PF<sub>3</sub>⁻ formation via Pt atom loss upon electron attachment to gas-phase Pt(PF<sub>3</sub>) / PBE0-D3(BJ)//ωB97X-D3(BJ) (remark: not checked against measurements; includes a large, rough spin-orbit shift; a ground state's spin is unsure) / thermochemical threshold energy at 0 K 3.10 eV
gas-phase ion-pair formation e⁻ + PH2(OEt) → PH2⁻ + OEt⁺ (rearranged) + e⁻ / CCSD(T)//ωB97X-D3(BJ) (remark: not checked against measurements) / thermochemical threshold energy at 0 K 8.49 eV